Compound & experimental value & Functional & Remark & Result \\
\hline
Ta$_3$Be on a ZrO$_2$ substrate & - & r2SCAN with HSE06 band edges & a learned potential made the glass; doubtful & p-type barrier height 3.94 eV \\
4H-SiC with a Si$_2$Y$_2$O$_7$ overlayer & - & r2SCAN with hybrid band edges & a learned potential made the glass; this method failed a lab check: barrier for electrons & conduction band offset (CBO, Si$_2$Y$_2$O$_7$ minus 4H-SiC) 1.43 eV \\
Ca$_4$Bi$_2$O(001) (I4/mmm)/SnO$_2$(100) (P4$_2$/mnm) heterointerface & - & r2SCAN+rVV10 with HSE06 band edges & - & valence band lineup (Ca$_4$Bi$_2$O measured from SnO$_2$) 3.39 eV; conduction band lineup (Ca$_4$Bi$_2$O measured from SnO$_2$) 1.46 eV \\
ZrO$_2$(101) (P4$_2$/nmc) with a Hf$_2$N$_2$S(0001) (P$\bar{3}$m1) overlayer & - & r2SCAN+rVV10 & - & W$_{sep}$ 3.11 J/m²; minimum atom–atom distance between film and substrate 2.03 angstrom; dipole potential step across the interface -0.0412 eV \\
Y$_2$GeO$_5$(110) (C2/c)/SnO$_2$(100) (P4$_2$/mnm) heterointerface, coincidence cell 2 & - & r2SCAN+rVV10 with HSE06 band edges & - & valence band lineup (Y$_2$GeO$_5$ measured from SnO$_2$) 0.491 eV; conduction band lineup (Y$_2$GeO$_5$ measured from SnO$_2$) 3.50 eV \\
amorphous Si0.8Mg0.2O1.8 on GaN & - & DFT (r2SCAN) & a learned potential made the glass & gate dielectric density 2.25 g/cm3; optical dielectric constant of the insulator 2.16 \\
Imma BaAg2(011) on I41/amd WB(001) & - & r2SCAN+rVV10 & - & W$_{sep}$ 1.76 J/m²; minimum atom–atom distance between film and substrate 2.19 angstrom; work function of BaAg$_2$ minus that of WB -2.29 eV \\
SrO(100) (Fm$\bar{3}$m) with a 4H SiC(11$\bar{2}$0) overlayer & - & r2SCAN+rVV10 & - & W$_{sep}$ 1.83 J/m²; minimum atom–atom distance between film and substrate 1.82 angstrom; dipole potential step across the interface 5.46 eV \\
SrS$_2$(001) (I4/mcm)/NaBr(100) (Fm$\bar{3}$m) heterointerface, coincidence cell 2 & - & r2SCAN+rVV10 with HSE06 band edges & - & valence band lineup (SrS$_2$ measured from NaBr) 0.432 eV; conduction band lineup (SrS$_2$ measured from NaBr) -2.53 eV \\
Cu$_3$TaTe$_4$(110) (P$\bar{4}$3m) with a Gd$_2$O$_3$(110) (Ia$\bar{3}$) overlayer & - & r2SCAN+rVV10 & - & W$_{sep}$ 0.844 J/m²; minimum atom–atom distance between film and substrate 1.91 angstrom; dipole potential step across the interface -1.17 eV \\
Pd(111) (Fm$\bar{3}$m) with a Co$_2$Si(001) (Pnma) overlayer & - & r2SCAN+rVV10 & - & W$_{sep}$ 4.23 J/m²; minimum atom–atom distance between film and substrate 2.36 angstrom; work function of Co$_2$Si minus that of Pd -0.529 eV \\
Al$_2$O$_3$(100) (C2/m) with a MgGeP$_2$(001) (I$\bar{4}$2d) overlayer & - & r2SCAN+rVV10 & - & W$_{sep}$ 0.620 J/m²; minimum atom–atom distance between film and substrate 2.13 angstrom; dipole potential step across the interface 0.353 eV \\
WSi$_2$N$_4$ monolayer/Al(100) & - & r2SCAN+rVV10 & - & energy per unit area to separate the interface into unrelaxed slabs 0.292 J/m²; interfacial spacing 3.65 angstrom; work function Φ of the contact 4.37 eV; E$_{vac}$(with sheet) − E$_{vac}$(without sheet) -0.263 eV \\
TiO$_2$(112) (I4$_1$/amd) with a PtP$_2$(110) (Pa$\bar{3}$) overlayer & - & r2SCAN+rVV10 & - & W$_{sep}$ 0.614 J/m²; minimum atom–atom distance between film and substrate 1.63 angstrom; dipole potential step across the interface -0.286 eV \\
Fm-3m Pt(100) on F-43m GaN(100), fit 2 & Pt on GaN: Schottky barrier for electrons 1.08 eV, Schottky barrier for holes 1.4 eV (chemically cleaned, air-exposed surface, SXPS) & r2SCAN+rVV10 with HSE06 band edges & this method failed a lab check: a barrier's change between two metals on one substrate & n-type barrier height 1.07 eV; p-type barrier height 1.94 eV \\
SrTiO$_3$(100) (Pm$\bar{3}$m) with a SrS(100) (Fm$\bar{3}$m) overlayer & - & r2SCAN+rVV10 & - & W$_{sep}$ 0.711 J/m²; minimum atom–atom distance between film and substrate 2.47 angstrom; dipole potential step across the interface -0.432 eV \\
monolayer W$_{0.75}$Mo$_{0.25}$Se$_2$ stacked on monolayer HfSe$_2$ & - & r2SCAN+rVV10 with HSE06 band edges & - & conduction band lineup (W0.75Mo0.25Se2 measured from HfSe2) 1.09 eV \\
MoSi$_2$ contact on AlAs(001) & - & DFT (r2SCAN) & - & specific interface energy γ$_i$ 2.19 J/m² \\
ThOS(001) (P4/nmm) with a CuScS$_2$(11$\bar{2}$0) (P3m1) overlayer & - & r2SCAN+rVV10 & - & W$_{sep}$ 0.486 J/m²; minimum atom–atom distance between film and substrate 2.41 angstrom; dipole potential step across the interface -0.124 eV \\
YScO$_3$(100) (Pnma)/BaTiO$_3$(110) (P4mm) heterointerface, coincidence cell 2 & - & r2SCAN+rVV10 with HSE06 band edges & - & valence band lineup (YScO$_3$ measured from BaTiO$_3$) -0.239 eV; conduction band lineup (YScO$_3$ measured from BaTiO$_3$) 2.78 eV \\
monolayer WTeS stacked on monolayer TeO$_2$ & - & r2SCAN+rVV10 & - & interlayer binding energy 16.4 meV/Å^2; interlayer spacing 3.06 angstrom; interlayer dipole step 0.0815 eV \\
P-31m Ta2N(0001) on R3m MoS2(0001) & - & r2SCAN+rVV10 with HSE06 band edges & this method failed a lab check: a barrier's change between two metals on one substrate & n-type barrier height 0.608 eV; p-type barrier height 0.802 eV \\
CuAlTe$_2$(110) (I$\bar{4}$2d) covered by YSi$_2$(11$\bar{2}$0) (P6/mmm), coincidence cell 2 & - & r2SCAN+rVV10 with HSE06 band edges & this method failed a lab check: a barrier's change between two metals on one substrate & n-type barrier height 1.41 eV; p-type barrier height 0.698 eV \\
4H-SiC with a BaO overlayer & - & r2SCAN with hybrid band edges & a learned potential made the glass & valence band offset (VBO, barrier for holes from 4H-SiC into BaO) 0.663 eV \\